DFT results

formula	system	method	remark	result
amorphous TiO2 with 4.1 OH per nm²	MoCl5 adsorbed on a full inhibitor layer of trimethoxy(propyl)silane (bound by Si(nPr)(OMe)3 + H* → SiC5H13O2* + CH4O; 2.0 per nm²), less one molecule per cell,, 1.46 nm² cell, gas at 10 Pa	transition-state theory on HSE06-D3(BJ)//r²SCAN+rVV10	not checked against measurements; one patch of a glass that a learned potential made; with estimated vibrations	lg θ_eq for molecular adsorption at 400 °C, with no reactions considered -1.8
amorphous SiO2 with 4.1 OH per nm²	pentakis(dimethylamido)tantalum adsorbed on a full inhibitor layer of acetic acid (bound by AcOH + OH* → C2H3O2* + H2O; 3.4 per nm²), 1.45 nm² cell, gas at 10 Pa	transition-state theory on ωB97M-V//r²SCAN+rVV10	not checked against measurements; one patch of a glass that a learned potential made; the slab has a lower form; with estimated vibrations	lg θ_eq for molecular adsorption at 250 °C, with no reactions considered -10.9
pristine (100) surface of TiN	MoCl5 adsorbed on a full inhibitor layer of benzenethiol (bound by PhSH → C6H5S* + ½ H2; 2.8 per nm²), less one molecule per cell,, 1.78 nm² cell, gas at 10 Pa	transition-state theory on r²SCAN+rVV10	not checked against measurements; the inhibitors move aside, over an unknown barrier; with estimated vibrations	lg θ_eq for molecular adsorption at 400 °C, with no reactions considered 0.0
a-Al2O3 (7.2 OH/nm²)	Mo(CO)6 adsorbed on a full inhibitor layer of (dimethylamino)dimethyl(octyl)silane (bound by SiMe2(nOct)(NMe2) + H* → SiC10H23* + C2H7N; 2.7 per nm²), 1.11 nm² cell, gas at 10 Pa	transition-state theory on rev-vdW-DF2//r²SCAN+rVV10	not checked against measurements; one patch of a glass that a learned potential made; the slab has a lower form; with estimated vibrations	lg θ_eq for molecular adsorption at 250 °C, with no reactions considered -6.5
a-HfO2 (6.7 OH/nm²)	(cyclopentadienyl)tris(dimethylamido)hafnium adsorbed on a full inhibitor layer of isopropanol (bound by iPrOH + OH* → C3H7O* + H2O; 5.0 per nm²), less one molecule per cell,, 1.19 nm² cell, gas at 10 Pa	transition-state theory on rev-vdW-DF2//r²SCAN+rVV10	not checked against measurements; one patch of a glass that a learned potential made; with estimated vibrations	lg θ_eq for molecular adsorption at 250 °C, with no reactions considered -10.1
clean (0001) surface of ruthenium	tricarbonyl(1,3-cyclohexadiene)ruthenium adsorbed on a full inhibitor layer of (dimethylamino)trimethylsilane (bound by SiMe3(NMe2) → SiC5H14N* + ½ H2; 1.9 per nm²), less one molecule per cell,, 1.57 nm² cell, gas at 10 Pa	transition-state theory on rev-vdW-DF2//r²SCAN+rVV10	not checked against measurements; the inhibitors move aside, over an unknown barrier; with estimated vibrations	lg θ_eq for molecular adsorption at 250 °C, with no reactions considered 0.0
Si(100)-(2×1):H with one H per dimer atom	AsH3 adsorbed, 1.18 nm² cell, gas at 10 Pa	transition-state theory on HSE06-D3(BJ)//r²SCAN+rVV10	not checked against measurements	lg θ_eq for molecular adsorption at 250 °C, with no reactions considered -8.0
OH-terminated a-MoO3 (4.1 OH/nm²) as a model for molybdenum native oxide	trichloro(cyclopentadienyl)hafnium adsorbed, 1.46 nm² cell, gas at 10 Pa	transition-state theory on r²SCAN+rVV10	not checked against measurements; one patch of a glass that a learned potential made	lg θ_eq for molecular adsorption at 250 °C, with no reactions considered -4.3
bare W(110)	C6H6 adsorbed, 1.13 nm² cell, gas at 10 Pa	transition-state theory on rev-vdW-DF2//r²SCAN+rVV10	this method missed its lab check on desorption	lg θ_eq for molecular adsorption at 250 °C, with no reactions considered 0.0
a-Si2N2O with NH2, OH and NH surface densities of 1.7, 3.4 and 3.4 nm⁻²	MoOCl4 adsorbed, 1.18 nm² cell, gas at 10 Pa	transition-state theory on r²SCAN+rVV10	not checked against measurements; one patch of a glass that a learned potential made; the slab has a lower form	lg θ_eq for molecular adsorption at 250 °C, with no reactions considered -3.1
amorphous Si3N4 with 4.3 NH2 and 4.3 NH per nm²	MoO2Br2 adsorbed, 1.16 nm² cell, gas at 10 Pa	transition-state theory on r²SCAN+rVV10	not checked against measurements; one patch of a glass that a learned potential made; the slab has a lower form	lg θ_eq for molecular adsorption at 250 °C, with no reactions considered -0.6
bare Cu(111)	(cyclopentadienyl)tris(dimethylamido)hafnium adsorbed on a full inhibitor layer of hexanethiol (bound by HexSH → C6H13S* + ½ H2; 6.1 per nm²), 1.48 nm² cell, gas at 10 Pa	transition-state theory on optB88-vdW//r²SCAN+rVV10	not checked against measurements; with estimated vibrations	lg θ_eq for molecular adsorption at 250 °C, with no reactions considered -9.8
Cu2O(100) with 5.6 bridging OH per 100 Å² (model for the native oxide on copper)	pyridine adsorbed, 1.43 nm² cell, gas at 10 Pa	transition-state theory on rev-vdW-DF2//r²SCAN+rVV10	not checked against measurements	lg θ_eq for molecular adsorption at 250 °C, with no reactions considered -6.5
clean (0001) surface of cobalt	MoCl5 adsorbed on a full inhibitor layer of aniline (bound by aniline → C6H6N* + ½ H2; 2.0 per nm²), less one molecule per cell,, 1.47 nm² cell, gas at 10 Pa	transition-state theory on optB88-vdW//r²SCAN+rVV10	not checked against measurements; its electronic state is in doubt; with estimated vibrations	lg θ_eq for molecular adsorption at 400 °C, with no reactions considered 0.0
bare Mo(110)	bis(diethylamino)silane adsorbed on a full inhibitor layer of (dimethylamino)trimethylsilane (bound by SiMe3(NMe2) → SiC5H14N* + ½ H2; 2.0 per nm²), less one molecule per cell,, 1.54 nm² cell, gas at 10 Pa	transition-state theory on r²SCAN+rVV10	not checked against measurements; with estimated vibrations	lg θ_eq for molecular adsorption at 250 °C, with no reactions considered 0.0
monoclinic ZrO2(-111), hydroxylated (4.5 bridging OH per nm²)	RuO4 adsorbed, 1.33 nm² cell, gas at 10 Pa	transition-state theory on r²SCAN+rVV10	not checked against measurements; includes a rearrangement of the surface	lg θ_eq for molecular adsorption at 250 °C, with no reactions considered -0.3